DFT results

Task: estimate the r2SCAN+rVV10 result for the reaction O-Ni(iPr-amd)* + N2H4 → O-Ni(NHNH2)* + HiPr-amd (co-reactant's ligand exchange; following O-H* + Ni(iPr-amd)2 → O-Ni(iPr-amd)* + HiPr-amd; the grafted Ni is bonded to one O and one OH of the surface; iPr-amd = N,N'-diisopropylacetamidinato) on hydroxylated (101) surface of α-cristobalite SiO2, 4.9 OH nm⁻², all single silanols (1.63 nm² cell) (remark: the reference surface isn't in its lowest form; the reference surface relaxed to a lower form; the surface rearranged as it relaxed).
Answer: Bader charge of the reacting Ni atom at the transition state 0.94 e and Bader charge of the reacting H atom at the transition state 0.52 e